Simulation summary

Within r2SCAN meta-GGA, InNi₂Sc (Fm3̄m) is found to have a density of 7.65 g/cm³, an energy above competing phases of 7 meV/atom, a cohesive energy of 4.39 eV/atom and a states at Fermi level of 0.58 per eV per atom. Within r2SCAN meta-GGA, CsSbO3 (R-3) is found to have a formation energy of -1.7 eV/atom. In₂Pd₃Ca (P6mm) was studied in r2SCAN meta-GGA, where its density equals 7.91 g/cm³, its energy above competing phases equals -31 meV/atom, its cohesive energy equals 3.91 eV/atom and its states at Fermi level equals 0.23 per eV per atom. Within G0W0@r2SCAN, NbNaNF₃ (Cmc2₁) is found to have a least direct gap by G0W0 from r2SCAN of 3.79 eV and an excess of the least direct gap over the band gap by G0W0 from r2SCAN of 0.00 eV. langasite-type TaGa₃Ba₃Si₂O₁₄ was studied in r2SCAN meta-GGA (remark: without LO-TO splitting), where its highest zone-center phonon equals 998 cm-1. AuAgBr₂ (Pccm) was studied in HSE06+D3, where its formation energy equals -0.2 eV/atom. Within r2SCAN meta-GGA, K2NaCuF6 (Fm-3m) is found to have a formation energy of -2.6 eV/atom. CuYAsI (P3̄m1) was studied in a calculation of effective masses (r2SCAN on HSE06's structure, without spin-orbit coupling) (remark: or more), where its electron mass in the heaviest direction equals 50 mₑ.